Computed values

the product complex of the gas-phase protolysis Ni(CH2CHCH2)2 + CH3CH2OH → Ni(CH2CHCH2)(CH3CH2O) + CH3CHCH2 (singlet) was studied in ωB97X-D3(BJ), where its r(H–C) for the bond made in the reaction equals 1.10 Å and its H-C Mayer bond order (bond formed by the reaction) equals 0.95.

Within HSE06 hybrid DFT, fluorine interstitial near the heterointerface of an amorphous Al$_{2}$O$_{3}$ film on amorphous InGaZn$_{4}$O$_{7}$ (3.7 Å into the amorphous Al2O3 from interface 1, bonded to 1 Al at charge +1, bonded to 2 Al at charge -1) (remark: one site in one model; the defect moves or rebonds away from this site; its depth differs with its charge) is found to have a total spin magnetization in charge state +1 of 0.00 Bohr magnetons, a shortest bond length of the F atom, to Al, charge state +1 of 1.848 Å and an intrinsic atomic orbital (IAO) partial charge of F in charge state +1 of -0.51 e.

Within B3LYP-D4/C-PCM, the first transition state in the aqueous cleavage of the Si-O bond of Si(OH)3-OSn(OH)3 (a cluster model of a silicate of Sn) by HF (3 further explicit waters, etchant at 1 mol/L, associative path; at this point: Si-F forms) is found to have an imag. freq. (abs. value) of 154 cm-1.

Within r2SCAN+rVV10, the reaction Si-O + HCl → Si-Cl + H-O of one molecule with one Si-O bond in amorphous Si$_{40}$O$_{70}$ cell representing SiOₓ at x = 1.75 (at one 1.62 Å bond picked as typical, with the attacked Si bonded to 3 O and 1 Si, and the leaving O to 2 Si at an angle of 156° to the bond, at the transition state) (remark: the glass is a bond-switching model) is found to have a Bader charge on Si at the site of attack of 2.22 e, an AIM charge on the departing oxygen atom of -1.53 e, a QTAIM charge of the molecule's Cl atom of -0.64 e and a partial charge (Bader) on the transferred H of 0.58 e.

Manganese on the germanium site in rutile GeO$_{2}$ (charge 0, spin 3/2, about D2h symmetry, nucleus: O with 2 Ge at 1.88 Å and 1 Mn at 1.91 Å, 1.91 Å from the atom with the most spin, mean of 2 alike) was studied in HSE06 hybrid DFT, where its PAW-sphere p spin population of the atom equals -0.011 electrons.

adsorbed AlH(CH$_{3}$)$_{2}$Cl splitting into adsorbed AlH(CH$_{3}$)Cl and CH$_{3}$ on the η2-CuAl(001) slab (Al/Cu-terminated, axes b < c < a) was studied in r2SCAN+rVV10//rev-vdW-DF2 (remark: the same calculation in rev-vdW-DF2 missed its lab check), where its E$_{TS}$ − E$_{IS}$, with the adsorbed reactant as initial state equals 0.12 eV.

the aqueous cleavage of the Si-Si bond of SiH3-SiH3 (a cluster model of silicon) by OH⁻ (no further explicit waters, etchant at 1 mol/L, associative path) was studied in ωB97M-V/C-PCM//B3LYP-D4 (remark: this method missed its lab check; no saddle was found, so a constrained structure stands in for it; in ωB97M-V/SMD it lies below a neighboring minimum, so is no barrier from that side; with so few waters the separated reactants lie too high, so the etchant seems too reactive), where its Gibbs free energy of TS2 (Si–Si bond cleavage) relative to the separated reactants at 25 °C equals -51.0 kJ mol⁻¹.

A C atom (bonded to 3 H and C; one of 2 alike) of intact adsorbed acetylacetone (enol) on clean Cu(100) (coverage 0.99 per nm²) was studied in r2SCAN on r2SCAN+rVV10 geometries, where its Bader effective charge of carbon in the ground state equals 0.01 e, its Q$_{Bader}$ of C (final state, incl. core-hole charge) equals -1.13 e, its adsorbate Bader electron gain in the core-hole state (overstates charge transfer) equals 0.65 and its peak-to-peak variation of the initial-state carbon 1s shift among like atoms equals 0.06 eV.

Hf on one Si site 0.3 Å below the Si-terminated C49-TiSi$_{2}$(021) surface (axes a < c < b) was studied in rev-vdW-DF2 (remark: the real surface would probably be partly covered by its own adatoms), where its Hf z-coordinate relative to the top atoms of the clean slab (positive towards vacuum) equals 0.05 Å, its shift of Hf from its lattice site equals 0.49 Å, its shortest d(Hf–Si) equals 2.68 Å, its shortest d(Hf–Ti) equals 2.73 Å, its Hf Bader charge equals 0.83 e and its largest host-lattice atomic displacement u$_{max}$ equals 0.25 Å.

Within r2SCAN+rVV10 with HSE06 band edges, interstitial H in Al2SbAs (P-4m2) (an ordered alloy, in the growth that favours it most, with chemical potentials relative to the elements of -0.71 eV for H) (remark: a lower state may be missing; not converged with the cell's size; not checked against measurements) is found to have an energy of formation for net charge 0 with the electron chemical potential at the VBM of 2.05 eV.

oxygen vacancy near the SiO$_{2}$/Si(001) interface (0.0 Å into the Si from interface 1, total charge 0, reaction: among the atoms of Si-Si + HCl, a step that breaks Si-Si and Cl-H and forms Si-H, Si-H and Si-Cl) was studied in r2SCAN meta-GGA (remark: one path at one site in one model; a more direct path may be much lower; not checked against measurements), where its TS energy referenced to the separated reactants, neutral site and gas-phase HCl equals 1.78 eV.

The silicon-calcium pair (Si$_\text{Ga}$–Ca$_\text{Ga}$) in monoclinic Ga$_{2}$O$_{3}$ (in its lowest form at each charge) was studied in HSE06 hybrid DFT (remark: not checked against measurements), where its ΔV$_{rel}$ (q = +1, E$_{F}$ = E$_{V}$) equals 8.8 Å^3 and its relaxation volume in charge state +1 with the Fermi level at the conduction band minimum equals 16.2 Å^3.

Within RPBE//r2SCAN+rVV10, the etch step *RuCl + *Cl → RuCl2(g) (the Ru is an adatom, and takes Cl from the terrace) on RuAl(110) with 1.0 Cl per nm² on its terrace (1.00 nm² cell) (remark: not checked against measurements; its electronic state is in doubt; r2SCAN+rVV10's magnetism here may be an artefact; the open-shell product is less sure) is found to have an energy of reaction with the products at infinite separation of 3.68 eV and a desorption energy of the volatile product of 3.29 eV.

a hexagonal wurtzite Ga$_{0.67}$Sc$_{0.33}$N(0001) slab between the N-terminated (111) surfaces of two ZrN electrodes shorted together (8 cation planes thick, ordered alloy with zigzag chains of the rarer cation, rock-salt ZrN strained to fit the film, abrupt single-domain model, planes counted from the interface that the polarization points away from) was studied in r2SCAN+rVV10 (remark: not checked against measurements; an electrode reconstructed), where its out-of-plane polar cation–anion displacement δ$_{z}$ in cation plane 1 equals 0.52 Å, its out-of-plane polar cation–anion displacement δ$_{z}$ in cation plane 2 equals 0.52 Å, its out-of-plane polar cation–anion displacement δ$_{z}$ in cation plane 3 equals 0.54 Å, its out-of-plane polar cation–anion displacement δ$_{z}$ in cation plane 4 equals 0.55 Å, its out-of-plane polar cation–anion displacement δ$_{z}$ in cation plane 5 equals 0.55 Å and its out-of-plane polar cation–anion displacement δ$_{z}$ in cation plane 6 equals 0.54 Å.

Within r2SCAN on HSE06 geometries, the antimony-sulfur pair (Sb$_\text{Si}$–S$_\text{Si}$) in Si (charge 0, spin 1/2, about C3v symmetry, nucleus: Si with 4 Si at 2.36 Å, 4.46 Å from the atom with the most spin, mean of 3 alike) (remark: the cell is far too small for this state; the isotropic part lacks core polarization) is found to have a ²⁹Si isotropic hyperfine coupling constant of -13.4 MHz and an anisotropic ²⁹Si hyperfine constant b (A∥ = a + 2b) of 0.06 MHz.

Within HSE06 ΔSCF on r2SCAN geometries, vanadium (V, which isn't a vacancy) on C's site in C (Fd-3m) (charge +1, atom: C with 4 C at 1.53 to 1.57 Å and 1 V at 2.15 Å, 2.2 Å from the defect) (remark: such values missed their lab check; one k-point can split like atoms by about 0.3 eV) is found to have a C 1s BE shift vs. pristine crystal of 1.44 eV.

Interstitial Br in ZrN (Fm-3m) (most stable site, Br takes a site of N and pushes that atom out, Br next to 4 N and 6 Zr, host N displaced off the lattice sites, Br taken from HBr with release of H2) was studied in PBEsol on rescaled r2SCAN geometries (remark: not checked against measurements; the small cell strains the interstitial, raising its energy), where its solution energy without ZPE correction equals 9.43 eV and its heat of solution with the ZPE correction calculated in r2SCAN equals 9.45 eV.

gaseous Ru(acac)2(cod)⁻ (doublet, anion of: bis(acetylacetonato)(1,5-cyclooctadiene)ruthenium) was studied in ωB97X-D3(BJ), where its q$_{Hirshfeld}$(Ru) equals 0.52 e, its Hirshfeld charge on each acetylacetonato ligand equals -0.50 e, its Hirshfeld charge on the 1,5-cyclooctadiene ligand equals -0.53 e, its Hirshfeld spin density on Ru equals 0.89, its Hirshfeld spin population on each acetylacetonato ligand equals 0.06 and its Hirshfeld spin population on the 1,5-cyclooctadiene ligand equals -0.02.

Within r2SCAN meta-GGA, the silicon-indium pair (Si$_\text{Ga}$–In$_\text{Ga}$) in GaN (charge +1, C1 symmetry) is found to have an average distance between the defect Si atom and 4 neighboring N atoms of 1.775 Å and a total spin magnetic moment of 0 Bohr magnetons.

Within PBEsol ΔSCF on r2SCAN+rVV10 geometries, an F atom (bonded to Si of the surface) of reacted BF3 (split into BF2 (on N and Si) and F (on Si)) on beta-Si$_{3}$N$_{4}$ (0001) (clean surface) (coverage 0.67 per nm²) (remark: its lab check passed, but had no case like this; the surface is metastable, as it has a lower form; other products may be lower) is found to have a F 1s BE (vs. E$_{vac}$ of the adsorbate-free surface, one-point calibration to experiment) of 691.91 eV.

Within HSE06 on r2SCAN geometries, an H atom (neighbours Zn at 1.68 Å (which has 3 O), In at 2.34 Å (4 O), In at 2.38 Å (5 O); nearest O at 2.61 and 2.89 Å) at an O vacancy holding two H (charge +2; as one H on metal and a hydroxyl; the missing O was bonded to 2 In and 2 Zn; nearest metals Zn at 1.8 Å, In at 2.4 Å, In at 2.4 Å, Zn at 2.8 Å and Zn at 3.6 Å) in a-InZnO (In:Zn = 1:5) (remark: such values missed their lab check, which had only other elements; a learned potential made the glass) is found to have a ²H quadrupolar coupling constant (C_Q) of 0.048 MHz and an electric field gradient asymmetry parameter of 0.33.

Within rev-vdW-DF2, the reaction Ni(cyclo[CCHCHCHCH])(CH2CHCH2)* → Ni(CH2CHCH2)* + cyclo[CCHCHCHCH]* on Ni/Si-terminated NiSi(010) (axes b < a < c) is found to have a Ni-C bond length in the transition state (breaking bond) of 2.73 Å, a ν$_{imag}$ of the transition state (magnitude, slab frozen) of 86 cm-1, a total net Bader charge of the adsorbed species in the TS geometry of -1.86 e and a ZPE difference between transition state and initial state of -0.01 eV.

Within r2SCAN+rVV10//rev-vdW-DF2, the reaction 2 MoF6(g) + 4 (CH3)2NNH2(g) → Mo2N(s) + 4 CH3NCH2(g) + 3/2 N2(g) + 12 HF(g) (remark: this method missed its lab check, putting depositions too far uphill) is found to have a ZPE-uncorrected reaction energy (electronic energies only) of 4.90 eV, a Δ$_{r}$G at 200 °C, p$_{i}$ = 1 bar for every gas of -4.08 eV, a Δ$_{r}$G at 300 °C, p$_{i}$ = 1 bar for every gas of -5.76 eV and a Δ$_{r}$G at 400 °C, p$_{i}$ = 1 bar for every gas of -7.46 eV.

Within HSE06 on r2SCAN geometries, an O atom (bonded to 1 Ga and 2 Zn; 2.79 Å from the defect) at an O vacancy holding one H (charge +1; as H on metal; the missing O was bonded to 1 In, 1 Ga and 1 Zn; nearest metals Ga at 2.1 Å, Zn at 2.1 Å, In at 2.7 Å, Ga at 2.7 Å and Zn at 3.1 Å) in amorphous indium gallium zinc oxide with an atomic ratio of In:Ga:Zn = 1:4:1 (remark: such values missed their lab check; a learned potential made the glass) is found to have a nuclear quadrupole coupling constant C_Q of ¹⁷O of 3.38 MHz.

Within HSE06 on r2SCAN+rVV10 geometries, polar orthorhombic (Pca21) Hf$_{0.5}$Zr$_{0.5}$O$_{2}$ with Sr on 3.12% of the cation sites and compensating vacancies on 1.56% of the O sites ((001) film at -3% biaxial strain, one quasi-random Zr16Hf15SrO63 cell, uniform polarization reversal through the tetragonal structure) is found to have a calculated electronic band gap (at the transition state) of 5.37 eV.

the reaction CH3OH* → CH3* + OH* on Ru(0001) precovered with 1.3 dmbd per nm² (1.59 nm² cell, dmbd: 2,3-dimethylbutadiene) was studied in rev-vdW-DF2 (remark: not checked against measurements), where its reaction energy with each species adsorbed separately equals -0.85 eV.

The vacancy-strontium pair (V$_\text{O}$–Sr$_\text{La}$) in A-La$_{2}$O$_{3}$ (charge 0, spin 1/2, on the O site with 6 La at a mean 2.73 Å, about Cs symmetry, nucleus: La with 6 O at 2.30 to 2.71 Å, 4.12 Å from the atom with the most spin, mean of 2 alike) was studied in r2SCAN on HSE06 geometries, where its atomic spin population (Voronoi partitioning) equals 0.119 electrons.

a Ge dangling bond (backed by three Ge) with added Cl near the interface of GeO2 on Ge(001) (1.4 Å into the Ge from interface 2) was studied in r2SCAN meta-GGA (remark: one site in one model; shallow levels aren't counted; a lower structure may be missing), where its q for all E$_{F}$ within the Ge band gap equals 0.00 e.

The band of the rock of CH3 bonded to N (mixed with the antisymmetric deformation of CH3 bonded to N; the highest in wavenumber of 3 such; one mode per cell) at the reacting site before the step O-H* + O-SiMe2(NMe2)* → (O)2SiMe2* + HNMe2 (earlier: SiMe2(NMe2)2 binds at O-H and loses NMe2 as HNMe2) on OH-terminated α-Al$_{2}$O$_{3}$(0001) with 15.3 bridging OH nm⁻² (1.4 nm² cell) was studied in DFT (PBEsol) (remark: such values missed their lab check in r2SCAN+rVV10), where its wave number (harmonic) equals 1243 cm-1.

The nearest metal to an H on metal at an O vacancy holding one H (charge -1; with two electrons trapped on metals) in amorphous indium gallium zinc oxide with an atomic ratio of In:Ga:Zn = 1:3:6 was studied in LAK ΔSCF on r2SCAN geometries (remark: not checked against measurements; a learned potential made the glass; most sites may ionize in a larger cell; most sites are probably less stable than at charge +1), where its intersite spread in the chemical shift of the Ga 2p photoelectron binding energy (1σ, restricted to the 11 sites where that atom is Ga) equals 0.26 eV.

Within HSE06 on r2SCAN geometries, a Ga atom (with a share of the trapped electrons; neighbours O at 1.86, 1.90 and 1.94 Å; nearest metal Ga at 2.46 Å; 1.56 Å from the defect) at an O vacancy (charge 0; the missing O was bonded to 3 Ga and 1 Zn; nearest metals Ga at 1.6 Å, Ga at 1.8 Å, Ga at 2.1 Å, Zn at 2.7 Å and Ga at 3.5 Å) in a-GaZnO (Ga:Zn = 5:1) (remark: such values missed their lab check; a learned potential made the glass) is found to have a ⁷¹Ga C_Q of -19.0 MHz and an electric field gradient asymmetry parameter of 0.59.

HSi(NMe2)3 on the clean Al(111) surface (coverage 0.91 per nm², intact) was studied in r2SCAN+rVV10, where its deformation energy of the substrate equals 0.00 eV, its adsorbate deformation energy equals 0.03 eV, its adsorbate-slab interaction energy, excluding deformation energies equals -0.71 eV and its nonlocal dispersion contribution to the adsorption energy equals -0.48 eV.